Relaxed structures from a DFT study of Mg on Al's site at the P core of the 30° Shockley partial in AlP (F-43m)

They can include metastable forms and reference structures, such as a clean host or a free molecule. Learned potentials proposed many of the starting structures, and made any amorphous part.

The defect in the dipole's cell (Al287MgP288, charge +1), relaxed in r2SCAN:
576
Lattice="20.7067 -18.9869 0.9243 19.6401 18.9869 -0.847 0 0 15.4947" pbc="T T T"
P 12.066 9.081 -0.368
Al 14.317 9.862 -0.257
Al 27.742 9.87 -0.301
P 16.595 5.914 -0.207
P 23.32 5.913 -0.164
Al 18.833 6.697 -0.169
Al 25.542 6.71 -0.21
P 18.814 9.07 -0.186
P 25.519 9.071 -0.222
Al 21.05 9.856 -0.176
P 14.343 12.246 -0.238
Al 16.596 13.025 -0.161
Al 23.286 13.017 -0.17
P 21.157 2.752 -0.086
Al 23.376 3.547 -0.099
P 21.054 12.227 -0.146
P 16.657 15.401 -0.082
P 23.307 15.386 -0.096
Al 18.912 16.204 -0.053
Al 14.665 0.372 0.048
Al 21.281 0.384 0.035
Al 25.933 -2.774 0.238
P 12.551 -0.514 0.193
Al 12.576 -2.834 0.306
P 28.292 -6.71 0.373
P 30.56 -3.489 0.386
Al 10.362 -6.074 0.461
Al 30.538 -5.894 0.466
P 10.402 -3.76 0.484
P 8.103 -6.768 0.576
Al 5.886 -2.793 0.69
Al 32.831 -2.731 0.777
P 5.894 -0.414 0.853
Al 3.753 0.429 0.933
P 39.787 -0.405 1.006
P 32.975 -0.358 1.114
Al 37.571 0.398 1.057
P 4.081 2.784 1.156
Al 6.366 3.545 1.217
P 6.417 5.921 1.321
Al 33.314 3.632 1.41
P 33.355 5.985 1.451
Al 8.679 6.685 1.49
Al 10.941 9.886 1.548
P 11.017 2.692 1.57
P 31.086 2.926 1.579
P 13.208 5.905 1.634
Al 28.877 6.774 1.615
P 28.871 9.123 1.623
P 9.224 -0.613 1.694
Al 13.254 3.524 1.694
P 26.672 5.931 1.719
Al 15.454 6.693 1.715
P 15.445 9.072 1.69
Al 17.69 9.857 1.747
Al 24.4 9.857 1.724
P 17.793 2.756 1.817
P 24.508 2.757 1.843
Al 20.023 3.543 1.839
Al 26.716 3.566 1.792
P 19.964 5.913 1.777
Al 22.195 6.7 1.773
P 22.17 9.069 1.758
P 17.708 12.233 1.777
P 24.395 12.222 1.752
Al 19.949 13.024 1.799
P 29.003 -0.423 1.904
P 19.999 15.398 1.877
Al 22.238 16.203 1.863
P 15.747 -0.401 2.03
P 22.421 -0.41 1.983
Al 11.357 0.351 1.974
Al 17.955 0.391 1.988
Al 24.631 0.39 1.974
P 18.087 -16.218 2.111
Al 20.328 -15.416 2.077
P 20.328 -3.562 2.104
Al 15.855 -2.768 2.137
Al 22.557 -2.777 2.114
P 20.392 -13.045 2.158
Al 22.637 -12.257 2.168
Al 15.946 -12.229 2.219
P 15.946 -9.868 2.246
P 22.656 -9.884 2.198
Al 18.179 -9.082 2.202
Al 24.901 -9.103 2.241
P 18.154 -6.716 2.186
P 24.891 -6.727 2.216
Al 20.386 -5.93 2.171
P 27.092 -3.565 2.203
Al 29.326 -2.75 2.249
Al 31.057 0.651 2.167
Al 13.687 -5.958 2.282
Al 27.133 -5.939 2.287
P 13.653 -3.604 2.255
Al 9.226 -2.91 2.338
P 29.405 -9.908 2.379
Al 11.472 -9.103 2.383
P 11.46 -6.752 2.419
P 31.669 -6.703 2.428
Al 6.982 -5.984 2.525
Al 33.928 -5.945 2.614
P 6.993 -3.625 2.58
P 33.983 -3.564 2.691
Al 7.225 0.382 2.657
Al 36.256 -2.785 2.786
P 2.725 -0.408 2.876
Al 0.524 0.404 2.911
P 36.455 -0.414 2.974
Al 34.246 0.378 3.047
P 7.533 2.712 3.144
P 34.393 2.761 3.3
Al 9.826 3.445 3.447
P 9.815 5.848 3.449
Al 32.243 6.758 3.41
P 29.998 6.033 3.538
Al 12.06 6.677 3.55
P 12.064 9.071 3.505
Al 30.029 3.692 3.556
Al 14.315 9.856 3.616
Al 27.751 9.889 3.574
P 14.339 12.239 3.635
P 14.4 2.745 3.678
P 27.859 2.763 3.71
Al 16.646 3.534 3.735
P 16.59 5.909 3.668
P 23.326 5.918 3.709
Al 18.831 6.697 3.705
Al 25.549 6.718 3.659
P 18.814 9.071 3.687
P 25.527 9.083 3.651
Al 21.052 9.861 3.697
P 21.065 12.235 3.727
Al 16.59 13.02 3.715
Al 23.301 13.029 3.703
P 21.165 2.756 3.786
Al 23.384 3.551 3.771
P 16.646 15.396 3.797
P 23.353 15.405 3.775
Al 18.897 16.199 3.825
P 19.105 -0.406 3.92
P 25.754 -0.407 3.932
Al 14.539 0.382 3.921
Al 21.313 0.39 3.913
Al 27.966 0.382 3.876
P 21.427 -16.211 4.009
Al 23.68 -15.414 4.022
Al 19.209 -2.772 4.037
P 12.281 -0.417 4.048
Al 16.981 -15.416 4.061
P 17.044 -13.045 4.138
P 23.75 -13.041 4.109
Al 19.28 -12.249 4.103
P 19.293 -9.879 4.134
Al 21.532 -9.091 4.131
P 21.515 -6.72 4.114
Al 17.04 -5.932 4.129
Al 23.754 -5.938 4.14
P 16.99 -3.567 4.068
P 23.701 -3.567 4.069
Al 25.934 -2.772 4.107
Al 26.003 -12.261 4.171
P 26.034 -9.88 4.19
Al 14.837 -9.094 4.2
P 14.819 -6.738 4.199
P 28.297 -6.701 4.244
P 30.574 -3.464 4.238
Al 12.5 -2.779 4.157
P 12.607 -9.882 4.287
Al 28.284 -9.094 4.291
Al 10.314 -5.921 4.342
Al 30.542 -5.875 4.33
P 10.266 -3.525 4.367
P 8.098 -6.738 4.452
Al 5.957 -2.796 4.559
Al 32.868 -2.764 4.63
P 6.2 -0.419 4.668
Al 3.945 0.395 4.774
Al 31.135 0.651 4.776
P 39.749 -0.412 4.899
Al 37.55 0.401 4.942
P 33.2 -0.43 5.016
P 4.113 2.765 5.019
Al 6.383 3.537 5.076
P 6.426 5.917 5.181
Al 33.349 3.64 5.261
P 33.368 5.991 5.326
Al 8.686 6.677 5.351
Al 10.94 9.887 5.417
P 10.979 2.681 5.483
P 31.143 2.905 5.466
P 13.2 5.893 5.514
Al 28.879 6.776 5.486
P 28.873 9.126 5.499
Al 13.242 3.51 5.588
Al 26.722 3.566 5.628
P 19.967 5.915 5.648
P 26.674 5.932 5.589
Al 15.45 6.688 5.591
Al 22.197 6.702 5.643
P 15.443 9.068 5.565
P 22.17 9.07 5.631
Al 17.689 9.855 5.621
Al 24.401 9.858 5.596
P 17.709 12.232 5.65
P 24.394 12.222 5.629
P 17.802 2.758 5.689
P 24.513 2.759 5.714
Al 20.031 3.545 5.709
Al 19.952 13.025 5.67
P 20.005 15.4 5.745
Al 22.246 16.209 5.725
P 15.75 -0.408 5.83
P 29.212 -0.348 5.82
Al 17.961 0.392 5.823
P 22.433 -0.408 5.87
Al 24.642 0.393 5.851
P 18.082 -16.215 5.981
Al 20.322 -15.411 5.952
P 20.39 -13.04 6.033
Al 22.632 -12.246 6.043
Al 20.392 -5.93 6.048
P 20.336 -3.561 5.987
Al 15.859 -2.774 5.989
Al 22.565 -2.776 5.99
Al 11.24 0.369 6.048
Al 15.958 -12.228 6.091
P 15.954 -9.87 6.128
P 22.657 -9.873 6.071
Al 18.185 -9.081 6.078
Al 24.903 -9.09 6.115
P 18.16 -6.715 6.068
P 24.902 -6.712 6.089
Al 13.688 -5.949 6.129
P 13.645 -3.586 6.068
P 27.123 -3.537 6.068
Al 29.363 -2.709 6.106
P 29.408 -9.914 6.244
Al 11.474 -9.105 6.222
P 11.464 -6.752 6.226
Al 27.145 -5.918 6.154
P 31.666 -6.701 6.295
Al 6.982 -5.988 6.413
Al 9.204 -2.893 6.423
Al 33.929 -5.958 6.493
P 6.979 -3.63 6.492
P 33.985 -3.579 6.573
Al 36.255 -2.789 6.669
P 2.762 -0.399 6.682
Al 0.549 0.404 6.749
Al 7.117 0.415 6.727
P 36.468 -0.417 6.885
Al 34.288 0.43 6.925
P 7.503 2.754 7.036
P 9.208 -0.583 7.087
P 34.418 2.79 7.172
P 9.808 5.871 7.323
Al 32.245 6.778 7.273
Al 9.809 3.475 7.353
Al 30.006 3.666 7.381
P 30.01 6.011 7.405
Al 12.059 6.687 7.427
P 12.065 9.08 7.376
P 16.599 5.922 7.542
Al 25.545 6.713 7.528
P 25.522 9.076 7.524
Al 14.318 9.857 7.493
Al 27.745 9.875 7.45
P 14.345 12.239 7.514
P 14.431 2.755 7.552
P 27.839 2.791 7.581
Al 16.664 3.552 7.607
Al 23.381 3.551 7.639
P 23.323 5.917 7.582
Al 18.838 6.703 7.578
P 18.816 9.074 7.561
Al 21.052 9.861 7.57
P 21.057 12.231 7.602
Al 16.597 13.021 7.59
Al 23.29 13.021 7.577
Al 28.001 0.434 7.698
P 21.162 2.755 7.66
P 16.659 15.399 7.674
P 23.313 15.391 7.65
Al 18.915 16.202 7.7
P 12.539 -0.448 7.837
P 19.076 -0.401 7.788
P 25.804 -0.401 7.796
Al 14.701 0.398 7.773
Al 21.294 0.388 7.783
P 21.435 -16.211 7.875
Al 17.009 -15.405 7.94
Al 23.689 -15.415 7.883
P 16.973 -3.559 7.939
P 23.717 -3.558 7.944
Al 19.197 -2.768 7.908
P 17.054 -13.037 8.015
P 23.753 -13.042 7.973
Al 26.007 -12.267 8.037
Al 19.289 -12.243 7.98
P 19.301 -9.874 8.011
Al 21.538 -9.086 8.008
P 21.524 -6.715 7.991
Al 17.031 -5.926 8.001
Al 23.763 -5.932 8.013
Al 12.567 -2.818 8.024
Al 25.954 -2.77 7.973
P 26.034 -9.884 8.059
Al 14.828 -9.082 8.069
P 14.802 -6.722 8.065
P 28.293 -6.7 8.112
P 30.56 -3.478 8.111
P 12.589 -9.852 8.162
Al 28.282 -9.093 8.155
Al 10.367 -6.07 8.207
Al 30.539 -5.889 8.203
P 10.403 -3.748 8.221
P 8.108 -6.761 8.327
Al 5.892 -2.791 8.44
Al 32.84 -2.795 8.494
P 5.937 -0.409 8.583
Al 3.78 0.428 8.674
P 33.096 -0.41 8.814
P 39.801 -0.408 8.774
Al 37.591 0.401 8.824
P 4.085 2.785 8.9
Al 6.367 3.552 8.968
Al 33.373 3.651 9.125
P 6.418 5.929 9.062
Al 31.104 0.646 9.202
P 33.362 5.995 9.191
Al 8.676 6.704 9.221
P 11.028 2.717 9.329
P 31.13 2.931 9.33
Al 10.942 9.891 9.292
P 9.269 -0.583 9.363
P 13.215 5.918 9.384
Al 28.883 6.765 9.355
P 15.449 9.079 9.442
P 28.876 9.117 9.373
Al 13.268 3.541 9.457
Al 26.705 3.578 9.509
P 19.967 5.918 9.522
P 26.673 5.94 9.463
Al 15.461 6.701 9.467
Al 22.197 6.707 9.516
P 22.173 9.075 9.504
Al 17.694 9.86 9.496
Al 24.403 9.864 9.469
P 17.712 12.235 9.527
P 24.402 12.23 9.498
Al 19.954 13.025 9.548
P 17.8 2.762 9.567
P 24.506 2.759 9.585
Al 20.028 3.549 9.584
P 20.006 15.399 9.628
Al 22.246 16.205 9.614
P 22.439 -0.406 9.73
P 29.123 -0.389 9.724
Al 11.397 0.379 9.704
Al 17.959 0.395 9.719
Al 24.653 0.394 9.711
Al 20.337 -15.413 9.829
P 15.754 -0.4 9.751
P 18.097 -16.214 9.862
P 20.396 -13.042 9.908
Al 22.641 -12.253 9.918
P 22.661 -9.878 9.947
Al 18.183 -9.078 9.949
P 18.159 -6.712 9.936
Al 20.391 -5.926 9.919
P 20.335 -3.558 9.854
P 27.116 -3.546 9.948
Al 15.856 -2.767 9.876
Al 22.566 -2.774 9.86
Al 15.959 -12.223 9.962
P 15.95 -9.864 9.995
Al 24.906 -9.095 9.989
P 24.901 -6.716 9.964
Al 13.686 -5.947 10.013
Al 27.145 -5.931 10.031
P 13.648 -3.589 9.973
Al 29.365 -2.769 10.001
P 29.404 -9.894 10.113
Al 11.472 -9.094 10.129
Al 9.24 -2.882 10.076
P 11.458 -6.739 10.17
P 31.667 -6.698 10.17
Al 6.99 -5.971 10.274
P 7.008 -3.609 10.326
Al 33.928 -5.95 10.365
P 33.974 -3.561 10.444
Al 7.261 0.404 10.387
Al 36.251 -2.79 10.536
P 2.749 -0.406 10.622
P 36.42 -0.41 10.73
Al 0.543 0.404 10.667
Al 34.239 0.448 10.786
P 7.547 2.732 10.883
P 34.403 2.801 11.05
Al 9.834 3.513 11.199
P 9.809 5.903 11.172
Al 32.251 6.757 11.154
Al 29.979 3.664 11.291
P 30.01 6.003 11.28
Al 12.064 6.696 11.299
P 12.068 9.088 11.25
Al 27.753 9.896 11.318
P 14.41 2.756 11.428
P 16.597 5.917 11.417
Al 25.544 6.725 11.403
P 18.819 9.075 11.435
P 25.528 9.089 11.397
Al 14.318 9.867 11.367
Al 21.056 9.864 11.445
P 14.339 12.252 11.389
P 21.16 2.757 11.531
P 27.817 2.79 11.458
Al 16.648 3.543 11.485
Al 23.375 3.555 11.512
P 23.324 5.922 11.454
Al 18.836 6.701 11.453
P 21.07 12.237 11.475
Al 16.593 13.025 11.463
Al 23.306 13.032 11.451
P 16.644 15.402 11.547
P 23.362 15.409 11.522
Al 14.551 0.384 11.643
Al 21.3 0.39 11.649
Al 27.957 0.442 11.632
Al 18.898 16.2 11.573
P 12.351 -0.416 11.695
P 19.09 -0.403 11.661
P 25.775 -0.409 11.675
P 21.433 -16.21 11.76
Al 17.007 -15.402 11.813
Al 23.686 -15.415 11.772
P 16.982 -3.563 11.813
P 23.708 -3.562 11.818
Al 19.202 -2.77 11.781
P 17.047 -13.034 11.889
P 23.754 -13.042 11.856
Al 26.007 -12.262 11.919
Al 19.286 -12.243 11.853
P 19.295 -9.873 11.884
P 26.034 -9.881 11.937
Al 14.833 -9.086 11.944
Al 21.535 -9.088 11.88
P 14.811 -6.728 11.938
P 21.518 -6.716 11.863
Al 17.035 -5.927 11.874
Al 23.758 -5.936 11.888
Al 25.944 -2.779 11.856
Al 12.508 -2.747 11.882
P 12.604 -9.883 12.032
Al 28.284 -9.097 12.037
P 28.292 -6.704 11.993
P 30.558 -3.487 12.003
Al 10.312 -5.886 12.092
Al 30.54 -5.899 12.084
P 10.264 -3.482 12.122
P 8.103 -6.73 12.198
Al 5.969 -2.788 12.309
Al 32.836 -2.787 12.381
P 6.235 -0.413 12.407
Al 3.972 0.393 12.52
P 39.733 -0.409 12.642
P 33.07 -0.397 12.695
Al 37.528 0.405 12.697
P 4.119 2.764 12.766
Al 6.39 3.534 12.827
P 6.431 5.915 12.928
Al 33.364 3.648 13.025
P 33.358 5.993 13.079
Al 8.689 6.686 13.1
Al 31.096 0.648 13.227
P 10.958 2.797 13.169
P 31.118 2.936 13.223
Al 28.876 6.772 13.229
P 28.872 9.121 13.237
Al 10.943 9.888 13.168
Al 13.21 3.533 13.318
P 13.213 5.918 13.259
P 26.666 5.943 13.335
Al 15.456 6.701 13.338
P 15.449 9.08 13.312
Al 24.398 9.853 13.344
P 17.798 2.756 13.438
Al 26.689 3.583 13.398
P 19.965 5.912 13.396
Al 22.194 6.7 13.392
P 22.169 9.067 13.378
Al 17.694 9.861 13.368
P 17.713 12.236 13.396
P 24.39 12.216 13.378
Al 19.955 13.027 13.417
P 24.492 2.758 13.456
Al 20.025 3.543 13.459
P 20.008 15.401 13.49
Al 22.249 16.21 13.471
P 15.733 -0.404 13.582
P 22.411 -0.411 13.603
P 29.096 -0.4 13.603
Al 17.943 0.389 13.573
Al 24.615 0.393 13.587
P 18.08 -16.214 13.737
Al 20.324 -15.412 13.703
P 20.327 -3.561 13.732
Al 15.843 -2.767 13.736
Al 22.556 -2.778 13.736
P 20.39 -13.041 13.782
Al 15.955 -12.224 13.843
Al 22.634 -12.249 13.791
P 22.657 -9.876 13.819
Al 18.18 -9.079 13.826
P 18.153 -6.713 13.814
P 24.897 -6.719 13.839
Al 20.386 -5.93 13.795
P 13.632 -3.578 13.81
P 27.108 -3.55 13.828
Mg 11.211 0.384 13.785
P 15.947 -9.865 13.875
Al 24.904 -9.097 13.865
Al 13.683 -5.936 13.873
Al 27.141 -5.934 13.911
Al 29.355 -2.775 13.895
P 29.408 -9.907 13.994
Al 11.471 -9.1 13.968
P 11.459 -6.747 13.969
P 31.667 -6.702 14.05
Al 6.976 -5.993 14.159
Al 33.923 -5.939 14.244
P 6.972 -3.643 14.24
Al 9.186 -2.869 14.206
P 33.964 -3.549 14.332
Al 36.242 -2.785 14.415
P 2.763 -0.398 14.419
Al 0.549 0.403 14.487
Al 7.105 0.397 14.509
P 36.392 -0.407 14.617
Al 34.195 0.431 14.729
P 7.496 2.746 14.786
P 9.143 -0.608 14.946
P 34.393 2.791 14.939
Al 32.237 6.776 15.037
Al 9.807 3.483 15.06
P 9.802 5.881 15.081
P 29.997 6.02 15.15
Al 29.969 3.678 15.188
Al 12.056 6.687 15.17
P 14.409 2.739 15.285
P 27.807 2.788 15.324
Al 16.642 3.54 15.351
P 19.061 -0.402 15.539
P 25.733 -0.409 15.53
Al 27.915 0.431 15.496
P 21.436 -16.213 15.623
Al 23.691 -15.418 15.63
Al 16.991 -15.408 15.693
P 23.755 -13.045 15.72
Al 19.282 -12.247 15.728
P 21.516 -6.721 15.736
Al 17.023 -5.923 15.749
P 16.962 -3.556 15.686
P 23.701 -3.567 15.69
Al 19.187 -2.768 15.655
P 17.044 -13.04 15.764
Al 26.012 -12.274 15.785
P 19.294 -9.878 15.757
P 26.035 -9.891 15.809
Al 14.822 -9.078 15.819
Al 21.533 -9.091 15.755
P 14.794 -6.716 15.813
Al 23.754 -5.939 15.762
P 12.585 -9.853 15.906
Al 28.284 -9.103 15.911
